Hdmpd adsorbed on Ru(10-15), Hdmpd: 2,4-dimethyl-1,3-pentadiene by rev-vdW-DF2 (remark: this method missed its lab check on binding energies) -> harmonic ΔG_ads at 200 °C, 10 Pa -1.81 eV, harmonic ΔG_ads at 300 °C, 10 Pa -1.51 eV, harmonic ΔG_ads at 400 °C, 10 Pa -1.21 eV
AlH(CH3)2 on the mixed aluminum/iridium-terminated IrAl (110) surface by RPBE//rev-vdW-DF2 (remark: the same calculation in rev-vdW-DF2 missed its lab check on binding energies; a bond is so stretched that an adsorbate may be little more than its pieces) -> harmonic ΔG_ads at 200 °C, 10 Pa -0.85 eV, harmonic ΔG_ads at 300 °C, 10 Pa -0.59 eV, harmonic ΔG_ads at 400 °C, 10 Pa -0.34 eV
CH3 on the mixed cobalt/silicon-terminated CoSi2 (110) surface by r2SCAN+rVV10//rev-vdW-DF2 (remark: the same calculation in rev-vdW-DF2 missed its lab check on binding energies) -> harmonic ΔG_ads at 200 °C, 10 Pa -0.97 eV, harmonic ΔG_ads at 300 °C, 10 Pa -0.73 eV, harmonic ΔG_ads at 400 °C, 10 Pa -0.49 eV
MoO2Cl adsorbed on Mo(111) by optB88-vdW//rev-vdW-DF2 (remark: the same calculation in rev-vdW-DF2 missed its lab check on binding energies) -> harmonic ΔG_ads at 200 °C, 10 Pa -5.32 eV, harmonic ΔG_ads at 300 °C, 10 Pa -5.01 eV, harmonic ΔG_ads at 400 °C, 10 Pa -4.71 eV